Computed values

crystal & symmetry & functional & result \\
\hline
Mg$_{2}$HgS$_{3}$ & Cc, #9 & HSE & average bond length from S to its 4 closest atoms 2.488 Å \\
MgZnS2 & Cm & r²SCAN & average bond length from S to its 4 closest atoms 2.394 Å \\
Li$_{3}$SbSe$_{3}$S & Cm, #8 & HSE & average bond length from S to its 4 closest atoms 2.419 Å; average bond length from Se to its 4 closest atoms 2.548 Å \\
Mg$_{2}$Cd$_{2}$SeS$_{3}$ & P1, #1 & r²SCAN & average bond length from S to its 4 closest atoms 2.528 Å \\
Y$_{2}$In$_{2}$SeS$_{5}$ & P1, #1 & r²SCAN & average bond length from S to its 4 closest atoms 2.711 Å \\
AgCuIn2SeS3 & P1 & r²SCAN & average bond length from S to its 4 closest atoms 2.460 Å \\
Sc$_{2}$Te$_{2}$S & C2/c, #15 & r²SCAN & average bond length from S to its 4 closest atoms 2.660 Å; average bond length from Te to its 4 closest atoms 2.917 Å \\
Y$_{4}$Te$_{3}$Se$_{2}$S$_{2}$ & C2, #5 & r²SCAN & average bond length from S to its 4 closest atoms 2.781 Å; average bond length from Se to its 4 closest atoms 2.805 Å \\
Mg$_{2}$CdZnSe$_{3}$S & Amm2, #38 & r²SCAN & average bond length from S to its 4 closest atoms 2.489 Å \\
CdAg2GeSeS3 & Cm & r²SCAN & average bond length from S to its 4 closest atoms 2.469 Å; average bond length from Se to its 4 closest atoms 2.600 Å \\
MgCd4TeS4 & Imm2 & r²SCAN & average bond length from S to its 4 closest atoms 2.546 Å \\
MgAgGaSe$_{2}$S & P1, #1 & HSE & average bond length from S to its 4 closest atoms 2.438 Å \\